Simulation summary

With r2SCAN+SOC, we obtain for the (10-10) surface of Hf2TiAl3 (P63/mmc) (13.9 Å film) (remark: doubtful: it includes the strain energy of another functional's geometry) a γ_surf of 1.8 J/m². With mBEEF, we obtain for Pb at the Mg position in Pd2YMg (No. 123) (site fraction 1/8) a density of electronic states g(E) within roughly 0.4 eV on either side of the Fermi level of 0.408 states/eV per atom. With HSE06, we obtain for a neutral native Sr interstitial in VSrNaF6 (No. 149) (27 atoms/cell) a calculated largest spacing between adjacent energy levels near the Fermi level of 3.965 eV, a net spin magnetization integrated over the cell of 8 Bohr magnetons and a maximum spin magnetic moment on a single atom of 2.255 Bohr magnetons. With r2SCAN, we obtain for the (10-10) surface of RbTlI2 (R-3m) (8.7 Å film) a γ_surf of 0.2 J/m². With HISS, we obtain for a (11-20)-oriented Hf4GeC2Bi surface (No. 187) (slab thickness = 5.0 Å) (remark: doubtful: it includes the strain energy of another functional's geometry) a γ_surf of 2.0 J/m². Calculations on AlZn7 (No. 225) with HSE06 yield a density of electronic states g(E) within roughly 0.4 eV on either side of the Fermi level of 0.268 states/eV per atom. Calculations on a neutral vacant Sr site (16-fold site) in Al7Zn2Sr3 (No. 12) (36 atoms/cell) with r2SCAN yield an average outward displacement of the defect's nearest neighbors of -0.038 Å and a maximum atomic displacement in the host lattice of 0.174 Å. With HSE06, we obtain for a (100)-oriented Zn2Cd3S5 surface (No. 5) (slab thickness = 13.4 Å) an ionization potential (IP) of 6.7 eV. Calculations on a neutral vacant Ru site (next to 2 Nb, 5 Ru and 6 Ta) in Ru6NbTa5 (No. 12) (24 atoms/cell) with AM05 yield a density of electronic states g(E) within roughly 0.4 eV on either side of the Fermi level of 0.669 states/eV per atom. Calculations on N substituting for O (site 1 of 2) in Ba2Ir3O9 (I23) (1 in 18) with HSE06 yield a density of electronic states g(E) within roughly 0.4 eV on either side of the Fermi level of 0.235 states/eV per atom. With r2SCAN, we obtain for Cd at the Tl position in Tl2AgPdCl6 (No. 87) (site fraction 1/6) an energy of substitution of 0.0 eV. With MGGAC, we obtain for a neutral vacant N site (next to 3 Nb and 3 Zr) in Nb2ZrHfN4 (No. 187) (32 atoms/cell) a density of electronic states g(E) within roughly 0.4 eV on either side of the Fermi level of 0.371 states/eV per atom. Calculations on SnHgAg2Te4 (No. 42) with PBEsol yield a volume per atom of 33 Å³ per atom. With PBEsol+D3(BJ), we obtain for the (100) surface of Na5HCl4 (I4/mmm) (7.8 Å film) (remark: doubtful: it includes the strain energy of another functional's geometry) a γ_surf of 0.5 J/m². Calculations on a neutral Nb-on-W antisite (next to 2 Nb, 2 Ta and 4 W) in Ta3Nb2W5 (P2/m) (40-atom cell, from the pure elements) with r2SCAN yield an E_f of 0.1 eV. Calculations on Ru5Rh (C2/m) with r2SCAN yield a volume per atom of 14 Å³ per atom. Calculations on Ag at the Cd position in copper cadmium germanium selenide (No. 7) (site fraction 1/4) with PBEsol yield a calculated occupied-unoccupied gap of 0.000 eV. With r2SCAN, we obtain for a neutral vacant Al site (next to 1 As and 3 P) in AlGa2PAs2 (No. 156) (48 atoms/cell) an average outward displacement of the defect's nearest neighbors of -0.003 Å and a maximum atomic displacement in the host lattice of 0.224 Å. With vdW-DF3-opt2, we obtain for a (11-20)-oriented Hf2PSe surface (No. 160) (slab thickness = 5.4 Å) a density of electronic states g(E) within roughly 0.2 eV on either side of the Fermi level of 0.505 states/eV per atom. With r2SCAN+SOC, we obtain for the (100) surface of Pt8Al (I4/mmm) (16.5 Å film) a calculated bandgap energy of 0.0 eV. Calculations on PbAlCa4Ba2 (No. 2) with HSE06 (remark: doubtful: it includes the strain energy of another functional's geometry) yield a ΔE_f of -0.3 eV/atom. Calculations on a (110)-oriented film of B4CO4 (about 12 Å thick, orientation given in the ordered crystal's axes, with selenium in place of the outermost oxygen) with r2SCAN yield an ionization potential (IP) of 5.6 eV. Calculations on a neutral Ta-on-Se antisite in a sheet of TaSe2 (36-atom cell, Se-rich) with r2SCAN yield an E_f of 6.4 eV. Calculations on an isolated sheet of VTeI (No. 11) (1-layer) with rSCAN yield a net magnetic moment μ of 0.7 μ_B/atom. With r2SCAN, we obtain for a (001)-oriented Fe3N2 surface (No. 62) (slab thickness = 11.0 Å) a mean nearest-neighbor separation of 1.978 Å, a vertical distance between the film's topmost and bottommost nuclei of 9.811 Å and a min. internuclear distance of 1.865 Å. Calculations on Br at the O position (6-fold site) in Mg2BaO3 (No. 71) (3.7% Br substitution) with HSE06 yield a calculated largest spacing between adjacent energy levels near the Fermi level of 4.555 eV and a calculated occupied-unoccupied gap of 0.000 eV. Calculations on GaCdZnAgTe4 (No. 6) with vdW-DF2 yield a compression modulus of 29 GPa. Calculations on a (100)-oriented PdCo2Si2 surface (No. 127) (slab thickness = 6.6 Å) with r2SCAN yield a net magnetic moment μ of 0.3 μ_B/atom. Calculations on AgYLaMg (No. 99) with PBEsol yield a density of electronic states g(E) within roughly 0.2 eV on either side of the Fermi level of 1.004 states/eV per atom and a Fermi velocity averaged over the Fermi surface of 2.589 10⁵ m/s. With SevenNet-l3i5 (machine-learned potential), we obtain for a (110)-oriented W3Ta5 surface (No. 123) (slab thickness = 4.6 Å) a γ_surf of 2.3 J/m². With mBJ, we obtain for LaYMo2N6 (Pm) a m_e* of 0.88 mₑ. With HSE06, we obtain for Sc at the Zn position in wurtzite zinc telluride (No. 186) (site fraction 1/18) (remark: doubtful: it includes the strain energy of another functional's geometry) an energy of substitution of 0.0 eV.